Computed values

CaF8In3 (space group #221)
functional: r2SCAN+rVV10
transport spin polarization (negative if minority spins dominate): 0.00 %
RMS Fermi velocity vF,rms: 3.03 10⁵ m/s
smallest principal value of the plasma frequency tensor: 2.52 eV
resistivity–mean free path product: 25.1 10⁻¹⁶ Ω m²
minimum ρλ over the transport axes: 25.1 10⁻¹⁶ Ω m²
ρ0λ along the worst transport axis: 25.1 10⁻¹⁶ Ω m²

Cu2O4Si (space group #132)
functional: r2SCAN+U
ΔEf: -1.70 eV per atom

RbPd2Te3 (space group R-3m)
functional: r2SCAN+rVV10
volume per atom: 30.5 Å³/atom

alpha′-Ag3In (space group Pm-3m)
functional: r2SCAN+rVV10
bulk modulus B: 101 GPa

Au3Cr7O12 (space group #193)
functional: hybrid DFT (HSE06)
net spin moment: 0.00 μB per atom

F3NO2Zn (space group #176)
functional: r2SCAN+rVV10
volume per atom: 12.4 Å³/atom

(110) Cu4SnZn3 surface (space group #229)
functional: DFT (r2SCAN)
surface energy γ: 0.78 J/m2

IrNaO2 (space group #166)
functional: hybrid DFT (HSE06)
calculated minimum vertical gap between the valence and conduction bands: 3.49 eV